{"compound": "A-La2O3", "system": "Pb_{La} defect, μ_i = μ_i(pure element) for every species", "method": "HSE06", "remark": "a hybrid suits this metal reservoir poorly; not checked against measurements", "ΔH_f (E_F = E_VBM + E_g/2) [eV]": 6.26, "most stable charge state with the Fermi level at midgap [e]": -1, "E_f(q = +1, E_F = E_VBM) [eV]": 5.36, "E_f(q = -1, E_F = E_VBM) [eV]": 8.90}
{"compound": "CdI2-type HfS2", "system": "Zn_{i} defect, μ_i = μ_i(pure element) for every species", "method": "HSE06", "remark": "a lower state may be missing; not checked against measurements", "ΔH_f (E_F = E_VBM + E_g/2) [eV]": -0.77, "most stable charge state with the Fermi level at midgap [e]": 2, "E_f(q = +2, E_F = E_VBM) [eV]": -2.60}